Formula & Space group & System & Theory & Remark & Result \\
\hline
orthorhombic calcium titanate (CaTiO$_{3}$) & Cmcm, no. 63 & negative charge carriers (e⁻) & r²SCAN with spin–orbit coupling & - & maximum S²σ/τ at room temperature 19 ×10¹⁰ W/(m K² s); maximum S²σ/τ at 600 K 58 ×10¹⁰ W/(m K² s); maximum S²σ/τ at 900 K 93 ×10¹⁰ W/(m K² s) \\
orthorhombic Cu$_{8}$GeS$_{6}$ & - & - & r²SCAN & - & second-order elastic constant C$_{11}$ 123 GPa; second-order elastic constant C$_{12}$ 57.3 GPa; second-order elastic constant C$_{13}$ 68.9 GPa; second-order elastic constant C$_{22}$ 90.1 GPa; second-order elastic constant C$_{23}$ 52.0 GPa; second-order elastic constant C$_{33}$ 84.5 GPa \\
hexagonal LuNi$_{2}$Al$_{3}$ intermetallic & P6/mmm, no. 191 & - & r²SCAN & - & plasma frequency 4.3 eV; r.m.s. band velocity at the Fermi level 0.54 ×10⁶ m/s; Fermi-level density of states g(E$_{F}$) summed over spin 0.38 per eV per atom; λ$_{ep}$ 0.24; λ$_{tr}$ 0.24; phonon energy at which the cumulative transport electron-phonon coupling reaches half its total 20 meV \\
tetragonal Sr$_{2}$PdTiO$_{6}$ (strontium palladium titanium oxide) & I4/m, no. 87 & holes & r²SCAN with spin–orbit coupling & The undoped crystal's own electrons and holes change the coefficient by 10 μV/K or more up to 10¹⁸ per cm³ at 600 K and up to 10¹⁹ at 900 K, and the second set's often at heavier doping and lower temperature too. Those values, of which some even have their sign reversed, hang on the gap, and on giving electrons and holes the same relaxation time. r2SCAN usually makes a gap too narrow. HSE06 gives these bands a gap of 2.27 eV & thermopower S with 1e+18 carriers/cm³ at 900 K -366 μV/K; thermopower S with 1e+19 carriers/cm³ at 900 K 516 μV/K; thermopower S with 1e+20 carriers/cm³ at 900 K 479 μV/K; thermopower S with 1e+21 carriers/cm³ at 900 K 284 μV/K \\
monoclinic niobium dioxide (NbO$_{2}$) & P2$_{1}$/c, no. 14 & - & HSE06 with spin–orbit coupling & - & σ/τ (undoped, 600 K) 0.00013 ×10¹⁸ per Ω m s; σ/τ (undoped, 900 K) 0.011 ×10¹⁸ per Ω m s \\
tetragonal NbPrNaKO$_{5}$ & P4/nmm, no. 129 & at 300 K & r²SCAN & - & κ$_{L}$ along a in a single 100 nm grain 2.5 W m⁻¹ K⁻¹; lattice thermal conductivity κ$_{L}$ of an individual 100 nm crystallite along the b axis 2.5 W m⁻¹ K⁻¹; lattice thermal conductivity κ$_{L}$ of an individual 100 nm crystallite along the c axis 1.6 W m⁻¹ K⁻¹ \\
monoclinic GaCa$_{2}$GeN & P2$_{1}$/m, no. 11 & - & HSE06 with spin–orbit coupling & - & intrinsic Seebeck coefficient along the least conductive principal axis at room temperature 92 μV/K; intrinsic Seebeck coefficient along the least conductive principal axis at 600 K 6 μV/K; intrinsic Seebeck coefficient along the least conductive principal axis at 900 K -38 μV/K \\
hexagonal MoRu$_{3}$ intermetallic & P-6m2, no. 187 & - & r²SCAN & - & average linear thermal expansion coefficient at room temperature 7.2 10⁻⁶/K; mean CLTE, 300 K to 1000 K 7.6 10⁻⁶/K; direction-averaged linear thermal expansivity at room temperature from a full quasi-harmonic calculation 7.5 10⁻⁶/K; electronic thermal expansion coefficient α$_{el}$ 0.1 10⁻⁶/K; Gruneisen constant at room temperature 2.34; thermal pressure coefficient at room temperature 6.7 MPa/K \\
kesterite copper zinc germanium sulfide & - & - & r²SCAN with spin–orbit coupling & The undoped crystal's own electrons and holes change the coefficient by 10 μV/K or more up to 10¹⁸ per cm³ at 900 K, and the second set's often at heavier doping and lower temperature too. Those values hang on the gap, and on giving electrons and holes the same relaxation time. r2SCAN usually makes a gap too narrow. HSE06 gives these bands a gap of 1.91 eV & intrinsic a-axis conductivity normalised by the relaxation time τ at 600 K 0.00028 ×10¹⁸ per Ω m s; intrinsic a-axis conductivity normalised by the relaxation time τ at 900 K 0.016 ×10¹⁸ per Ω m s; σ$_{cc}$/τ at zero doping and T = 600 K 0.00027 ×10¹⁸ per Ω m s; σ$_{cc}$/τ at zero doping and T = 900 K 0.014 ×10¹⁸ per Ω m s \\
TaCoSi & Pnma & - & HSE06 with spin–orbit coupling & - & intrinsic a-axis conductivity normalised by the relaxation time τ at room temperature 41 ×10¹⁸ per Ω m s; intrinsic a-axis conductivity normalised by the relaxation time τ at 600 K 43 ×10¹⁸ per Ω m s; intrinsic a-axis conductivity normalised by the relaxation time τ at 900 K 45 ×10¹⁸ per Ω m s; undoped electrical conductivity over relaxation time along the b axis at room temperature 78 ×10¹⁸ per Ω m s; undoped electrical conductivity over relaxation time along the b axis at 600 K 84 ×10¹⁸ per Ω m s; undoped electrical conductivity over relaxation time along the b axis at 900 K 91 ×10¹⁸ per Ω m s \\
orthorhombic KSbClF$_{3}$ & Pbca, no. 61 & - & r²SCAN & - & Cl rms displacement from equilibrium along a, ⟨u_a²⟩^(1/2), at 298 K 0.153 Å; rms displacement u$_{rms}$ of Cl along [010] at T = 298 K 0.169 Å; rms thermal displacement of Cl atoms parallel to c at 298 K 0.174 Å; F rms displacement from equilibrium along a, ⟨u_a²⟩^(1/2), at 298 K 0.159 Å; rms displacement u$_{rms}$ of F along [010] at T = 298 K 0.166 Å; rms thermal displacement of F atoms parallel to c at 298 K 0.186 Å \\
Ru & P63/mmc & - & r²SCAN & without LO-TO splitting & highest-frequency Γ mode without LO–TO splitting 231 cm⁻¹ \\
orthorhombic bismuth selenochloride (BiSeCl) & Pnma, no. 62 & - & r²SCAN+rVV10 and r²SCAN & - & wavenumber ν̃ of the most intense IR line 75 cm⁻¹; highest infrared intensity among the vibrational modes 507 km/mol; total infrared intensity 972 km/mol; max. polar LO freq. 219 cm⁻¹ \\
monoclinic niobium(III) oxide (Nb$_{2}$O$_{3}$) & C2/c, no. 15 & - & r²SCAN with spin–orbit coupling & The undoped crystal's own electrons and holes change the coefficient by 10 μV/K or more up to 10²¹ per cm³ at 300 K, up to 10²¹ at 600 K and up to 10²¹ at 900 K, and the second set's often at heavier doping and lower temperature too. Those values, of which some even have their sign reversed, hang on the overlap, and on giving electrons and holes the same relaxation time. r2SCAN can close a real gap. HSE06 gives these bands no gap & undoped thermopower at room temperature with ∇T along the direction of best electrical conduction -12 μV/K; undoped thermopower at 600 K with ∇T along the direction of best electrical conduction -24 μV/K; undoped thermopower at 900 K with ∇T along the direction of best electrical conduction -32 μV/K; undoped Seebeck coefficient along the second-best conducting direction at room temperature 45 μV/K; undoped Seebeck coefficient along the second-best conducting direction at 600 K 75 μV/K; undoped Seebeck coefficient along the second-best conducting direction at 900 K 93 μV/K \\
monoclinic HgCu$_{2}$SiTe$_{3}$Se & Cm, no. 8 & - & r²SCAN+rVV10 & without LO-TO splitting & highest-frequency Γ mode without LO–TO splitting 376 cm⁻¹ \\
monoclinic CuAsO$_{2}$ & C2, no. 5 & - & r²SCAN & - & square of the largest thickness-shear coupling factor k 2.5 %; highest transverse thin-film piezoelectric coefficient e$_{31}$,f 0.40 C/m²; maximum piezoelectric energy-harvesting figure of merit (FOM) 2.2 GPa \\
trigonal Al$_{2}$CaGe$_{2}$O$_{8}$ & P-3, no. 147 & at 600 K & r²SCAN & - & frequency at 50% cumulative lattice thermal conductivity 65 cm⁻¹; frequency at 90% cumulative lattice thermal conductivity 251 cm⁻¹ \\
Péligot's salt (potassium chlorochromate) & - & - & r²SCAN & - & highest phonon frequency ω$_{max}$ 1045 cm⁻¹; highest longitudinal-optic mode frequency at the Brillouin zone centre 1045 cm⁻¹; arithmetic mean of the phonon frequencies 325 cm⁻¹; Debye temperature θ$_{D}$ from the average phonon frequency 623 K; largest frequency gap in the phonon band structure 485 cm⁻¹; zero-point energy 60.4 meV per atom \\
monoclinic Al$_{4}$TiO$_{8}$ (aluminum titanium oxide) & C2/m, no. 12 & holes & HSE06 with spin–orbit coupling & The holes are so heavy that they may hop rather than move in bands, which the calculation assumes & thermopower S with 1e+18 carriers/cm³ at room temperature 737 μV/K; thermopower S with 1e+19 carriers/cm³ at room temperature 539 μV/K; thermopower S with 1e+20 carriers/cm³ at room temperature 342 μV/K; thermopower S with 1e+21 carriers/cm³ at room temperature 152 μV/K \\
CeB4O6(OH)2Cl & Cc & - & r²SCAN+U & - & net spin moment 0.06 μB per atom \\
tetragonal BaIn$_{2}$Te$_{4}$ (barium indium telluride) & P4/nbm, no. 125 & at 600 K & r²SCAN+rVV10 & - & phonon frequency below which 50% of the heat is carried for a grain size of 100 nm 30 cm⁻¹; phonon frequency below which 90% of the heat is carried for a grain size of 100 nm 86 cm⁻¹ \\
Zn4TeSe3 & P-43m & electrons & HSE06 with spin–orbit coupling & - & thermopower S with 1e+18 carriers/cm³ at 900 K -392 μV/K; thermopower S with 1e+19 carriers/cm³ at 900 K -205 μV/K; thermopower S with 1e+20 carriers/cm³ at 900 K -72 μV/K \\
orthorhombic TmPdAs (thulium palladium arsenide) & Pnma, no. 62 & - & r²SCAN with spin–orbit coupling & The undoped crystal's own electrons and holes change the coefficient by 10 μV/K or more up to 10¹⁹ per cm³ at 300 K, up to 10²⁰ at 600 K and up to 10²⁰ at 900 K, and the second set's often at heavier doping and lower temperature too. Those values, of which some even have their sign reversed, hang on the gap, and on giving electrons and holes the same relaxation time. r2SCAN usually makes a gap too narrow. In the DFT code and without spin-orbit coupling, HSE06 gives these bands no gap & intrinsic S at room temperature (DOS scattering model) 36 μV/K; intrinsic S at T = 600 K (DOS scattering model) 71 μV/K; intrinsic S at T = 900 K (DOS scattering model) 76 μV/K \\
triclinic C$_{16}$H$_{20}$CoO$_{10}$ & P-1, no. 2 & - & r²SCAN+rVV10 and HSE06 & - & max. polar LO freq. 3581 cm⁻¹ \\
monoclinic Lu$_{2}$ZnO$_{4}$ (lutetium zinc oxide) & C2/m, no. 12 & at 300 K & r²SCAN & - & a-axis lattice thermal conductivity 3.6 W m⁻¹ K⁻¹; κ$_{L}$,b 3.2 W m⁻¹ K⁻¹; c-axis lattice thermal conductivity 3.7 W m⁻¹ K⁻¹ \\
Ba4Mg(CN2)4F2 & P21/c & electrons & r²SCAN with spin–orbit coupling & - & thermopower S with 1e+18 carriers/cm³ at 600 K -704 μV/K; thermopower S with 1e+19 carriers/cm³ at 600 K -506 μV/K; thermopower S with 1e+20 carriers/cm³ at 600 K -310 μV/K; thermopower S with 1e+21 carriers/cm³ at 600 K -128 μV/K \\
r-boron monosulfide & - & at 300 K & r²SCAN+rVV10 & - & frequency at 50% cumulative lattice thermal conductivity 152 cm⁻¹; frequency at 90% cumulative lattice thermal conductivity 280 cm⁻¹ \\
triclinic Sm$_{2}$ZnS$_{2}$O$_{14}$Te$_{2}$ & P-1, no. 2 & - & r²SCAN & without LO-TO splitting & highest-frequency Γ mode without LO–TO splitting 1168 cm⁻¹ \\
SnGeTe2 & R-3m & holes & HSE06 with spin–orbit coupling & - & thermopower S with 1e+18 carriers/cm³ at 600 K 198 μV/K; thermopower S with 1e+19 carriers/cm³ at 600 K 280 μV/K; thermopower S with 1e+20 carriers/cm³ at 600 K 168 μV/K; thermopower S with 1e+21 carriers/cm³ at 600 K 69 μV/K \\
CaBiSbO6 & P-31c & - & r²SCAN & without LO-TO splitting & highest-frequency Γ mode without LO–TO splitting 647 cm⁻¹ \\
triclinic sodium disulfate (Na$_{2}$S$_{2}$O$_{7}$) & P-1, no. 2 & - & r²SCAN & - & Na root mean square displacement (1D RMSD) at 298 K 0.147 Å; S root mean square displacement (1D RMSD) at 298 K 0.107 Å; O root mean square displacement (1D RMSD) at 298 K 0.136 Å \\
hexagonal Na$_{5}$AuP$_{2}$ (sodium gold phosphide) & P6$_{3}$/mmc, no. 194 & - & r²SCAN & - & d$_{NN}$(Au–P) 2.36 Å; d$_{NN}$(Na–P) 2.86 Å; d$_{NN}$(Na–Au) 2.88 Å \\